Within PBE0-D3(BJ)//ωB97X-D3(BJ), the gas-phase dissociative electron attachment e⁻ + GaCl2(OSiMe3) → GaCl(OSiMe3) + Cl⁻ (remark: not checked against measurements) is found to have a thermochemical threshold Eth(0 K) of 0.65 eV.
Within ωB97M-V//ωB97X-D3(BJ), the gas-phase dissociative electron attachment e⁻ + Et2O → CH3CHOCH2CH3 + H⁻ (parent molecule: diethyl ether) (remark: not checked against measurements) is found to have a thermochemical threshold Eth(0 K) of 3.22 eV.
the gas-phase ion-pair formation e⁻ + CBr2I2 → CBrI2⁺ + Br⁻ + e⁻ was studied in PBE0-D3(BJ)//ωB97X-D3(BJ) (remark: not checked against measurements), where its thermochemical threshold Eth(0 K) equals 6.44 eV.
Within r2SCAN-D4//ωB97X-D3(BJ), the gas-phase dissociative ionization e⁻ + PH2(NHMe) → PH2 + NHMe⁺ (rearranged) + 2 e⁻ (remark: not checked against measurements) is found to have a thermochemical threshold Eth(0 K) of 8.95 eV.
the gas-phase ion-pair formation e⁻ + PH2(NMe2) → PH(NMe2)⁺ + H⁻ + e⁻ was studied in ωB97M-V//ωB97X-D3(BJ) (remark: not checked against measurements), where its thermochemical threshold Eth(0 K) equals 9.01 eV.
Mn(CO)₂⁻ formation from gaseous Mn(CO)₃ by electron-induced dipolar dissociation with loss of CO⁺ was studied in B2GP-PLYP-D3(BJ)//ωB97X-D3(BJ) (remark: not checked against measurements; spin-contaminated; a ground state's spin is unsure), where its thermochemical threshold Eth(0 K) equals 14.46 eV.
Within ωB97M-V//ωB97X-D3(BJ), the gas-phase ion-pair formation e⁻ + GaCpMe2 → GaMe2⁺ + Cp⁻ + e⁻ (remark: not checked against measurements) is found to have a thermochemical threshold Eth(0 K) of 7.02 eV.
Within B2GP-PLYP-D3(BJ)//ωB97X-D3(BJ), the gas-phase dissociative electron attachment e⁻ + ZrCl3(OiPr) → ZrCl2(OiPr) + Cl⁻ (remark: not checked against measurements) is found to have a thermochemical threshold Eth(0 K) of 1.55 eV.
Within ωB97M-V//ωB97X-D3(BJ), the gas-phase dissociative electron attachment e⁻ + 1,4-C6H4F2 → C6H4F (SMILES Fc1cc[c]cc1) + F⁻ (parent molecule: 1,4-difluorobenzene) (remark: not checked against measurements) is found to have a thermochemical threshold Eth(0 K) of 2.17 eV.
Within B2GP-PLYP-D3(BJ)//ωB97X-D3(BJ), e + VH → V+ + H- + e (ion-pair production, gas phase) (remark: not checked against measurements) is found to have a thermochemical threshold Eth(0 K) of 8.45 eV.
Within CCSD(T)//ωB97X-D3(BJ), the gas-phase DEA reaction TaHF₃ + e⁻ → TaF₃ + H⁻ (remark: not checked against measurements) is found to have a thermochemical threshold Eth(0 K) of 1.79 eV.
Within PBE0-D3(BJ)//ωB97X-D3(BJ), the gas-phase ion-pair formation e⁻ + AsH2(NEtMe) → AsH(NEtMe)⁺ + H⁻ + e⁻ (remark: not checked against measurements) is found to have a thermochemical threshold Eth(0 K) of 8.83 eV.
Within PBE0-D3(BJ)//ωB97X-D3(BJ), the gas-phase dissociative electron attachment e⁻ + SnCl(OMe) → SnCl⁻ + OCH3 (remark: not checked against measurements) is found to have a thermochemical threshold Eth(0 K) of 1.89 eV.
Within r2SCAN-D4//ωB97X-D3(BJ), W⁻ formation via the gas-phase ion-pair process W(N₂) + e → W⁻ + N₂⁺ + e (remark: not checked against measurements; includes a large, rough spin-orbit shift; a ground state's spin is unsure) is found to have a thermochemical threshold Eth(0 K) of 15.41 eV.
the gas-phase ion-pair formation e⁻ + In(MeCp)Me → In(MeCp)⁺ + CH3⁻ + e⁻ was studied in B2GP-PLYP-D3(BJ)//ωB97X-D3(BJ) (remark: not checked against measurements; a structure keeps a stray imaginary mode), where its thermochemical threshold Eth(0 K) equals 7.66 eV.
Within B2GP-PLYP-D3(BJ)//ωB97X-D3(BJ), the gas-phase dissociative ionization e⁻ + Cu(OAc) → Cu + OAc⁺ (rearranged) + 2 e⁻ (remark: not checked against measurements) is found to have a thermochemical threshold Eth(0 K) of 11.03 eV.
Within ωB97M-V//ωB97X-D3(BJ), the Ta⁻ + S channel of DEA to gaseous TaS (remark: not checked against measurements; includes a large, rough spin-orbit shift; a ground state's spin is unsure; an atom's spin-orbit lowering may be too small) is found to have a thermochemical threshold Eth(0 K) of 5.45 eV.
Within CCSD(T)//ωB97X-D3(BJ), the gas-phase dissociative electron attachment e⁻ + In(vinyl)3 → In(vinyl)2⁻ + C2H3 (remark: not checked against measurements) is found to have a thermochemical threshold Eth(0 K) of 1.50 eV.
Within PBE0-D3(BJ)//ωB97X-D3(BJ), the gas-phase dissociative ionization e⁻ + ZrCpMe → ZrMe + Cp⁺ + 2 e⁻ (remark: not checked against measurements; a ground state's spin is unsure) is found to have a thermochemical threshold Eth(0 K) of 12.86 eV.
the gas-phase ion-pair formation e⁻ + SiF(OEt) → SiF⁻ + OEt⁺ (rearranged) + e⁻ was studied in CCSD(T)//ωB97X-D3(BJ) (remark: not checked against measurements), where its thermochemical threshold Eth(0 K) equals 10.50 eV.
Within PBE0-D3(BJ)//ωB97X-D3(BJ), the gas-phase dissociative electron attachment e⁻ + GeH2(vinyl) → GeH2 + C2H3⁻ (remark: not checked against measurements) is found to have a thermochemical threshold Eth(0 K) of 2.10 eV.
Within r2SCAN-D4//ωB97X-D3(BJ), the F⁻ + C₂F₄⁺ ion-pair channel of gas-phase C₂F₅ under electron impact (parent molecule: pentafluoroethyl radical) (remark: not checked against measurements) is found to have a thermochemical threshold Eth(0 K) of 9.60 eV.
the gas-phase electron-impact dissociative ionization e + BF(NH₂)₂ → BF(NH₂)⁺ + NH₂ + 2e was studied in r2SCAN-D4//ωB97X-D3(BJ) (remark: not checked against measurements), where its thermochemical threshold Eth(0 K) equals 12.59 eV.
Within ωB97M-V//ωB97X-D3(BJ), the gas-phase dissociative electron attachment e⁻ + WO2Et2 → WO2Et + C2H5⁻ (remark: not checked against measurements) is found to have a thermochemical threshold Eth(0 K) of 3.43 eV.
the gas-phase ion-pair formation e⁻ + PH2(NHMe) → PH2⁻ + NHMe⁺ (rearranged) + e⁻ was studied in r2SCAN-D4//ωB97X-D3(BJ) (remark: not checked against measurements), where its thermochemical threshold Eth(0 K) equals 7.82 eV.
the gas-phase ion-pair formation e⁻ + AlH2(OiPr) → AlH2⁻ + OiPr⁺ (rearranged) + e⁻ was studied in PBE0-D3(BJ)//ωB97X-D3(BJ) (remark: not checked against measurements), where its thermochemical threshold Eth(0 K) equals 9.38 eV.
Within CCSD(T)//ωB97X-D3(BJ), the gas-phase dissociative electron attachment e⁻ + SiCl2I → SiClI + Cl⁻ (remark: not checked against measurements) is found to have a thermochemical threshold Eth(0 K) of -0.68 eV.
Within ωB97M-V//ωB97X-D3(BJ), the gas-phase dissociative electron attachment e⁻ + FeMe2 → FeMe + CH3⁻ (remark: not checked against measurements) is found to have a thermochemical threshold Eth(0 K) of 2.45 eV.
Within B2GP-PLYP-D3(BJ)//ωB97X-D3(BJ), the appearance of F⁺ from gaseous SiF₃ under electron impact (co-products: SiF₂ + 2 e⁻) (remark: not checked against measurements) is found to have a thermochemical threshold Eth(0 K) of 21.88 eV.
Within PBE0-D3(BJ)//ωB97X-D3(BJ), the gas-phase dissociative ionization e⁻ + AlMe(NH2)2 → AlMe(NH2)⁺ + NH2 + 2 e⁻ (remark: not checked against measurements) is found to have a thermochemical threshold Eth(0 K) of 10.86 eV.
Within r2SCAN-D4//ωB97X-D3(BJ), the gas-phase dissociative electron attachment e⁻ + Al(vinyl)Cl → AlCl + C2H3⁻ (remark: not checked against measurements) is found to have a thermochemical threshold Eth(0 K) of 1.45 eV.
the gas-phase ion-pair formation e⁻ + ZrMeCl3 → ZrMeCl2⁺ + Cl⁻ + e⁻ was studied in B2GP-PLYP-D3(BJ)//ωB97X-D3(BJ) (remark: not checked against measurements), where its thermochemical threshold Eth(0 K) equals 8.94 eV.